We ran an independent-particle absorption spectrum with spin-orbit coupling (PBE, with HSE06's shift) on BeIn2At4 [P21, No. 4] (gap: HSE06, wavelength: 589, thickness: 500) and found that its calculated height of the onset of absorption above the band gap with spin-orbit coupling is 0.20 eV, its spread of the onset of absorption between polarisations with spin-orbit coupling is 0.08 eV, its absorption coefficient at 589 nm with spin-orbit coupling is 0.67 per μm, its limiting solar efficiency of a film 500 nm thick with spin-orbit coupling is 18.6 %, its refractive index at 589 nm with spin-orbit coupling is 3.52 and its birefringence at 589 nm with spin-orbit coupling is 0.218.